DFT results

Compound, Symmetry, Case, Theory, Result
CaCuF₄, I4/mcm, -, r2SCAN, bulk modulus B 88 GPa
SrSb₃S₃Br₅, P1, (10-2) surface, r²SCAN+rVV10, surface formation energy 0.26 J/m^2
CaP₂O₆N₂H₆, P2₁/c, -, r²SCAN+rVV10, bulk modulus B 47 GPa
Ti₄Au₂Al₃, I4/mmm, -, r2SCAN, computed electronic band gap 0.00 eV